Calculated properties

According to DFT-r2SCAN, Ba1 Cu4 O8 Rb2 (space group C2/m) has a formation enthalpy of -1.25 eV atom⁻¹. According to DFT (LDA), As4 Au2 La2 Tb1 (space group C2/m) has a formation enthalpy of -1.03 eV atom⁻¹. At the r2SCAN+rVV10 level, Rb2O (space group P-3m1) shows a formation enthalpy of -1.06 eV atom⁻¹. Experimentally, Rb2O (Fm-3m) has a formation enthalpy of -78.9 kcal/mol (marked doubtful in source). According to r2SCAN0, Au1 Ba24 O36 Zr5 (space group P1) has a formation enthalpy of -2.93 eV atom⁻¹.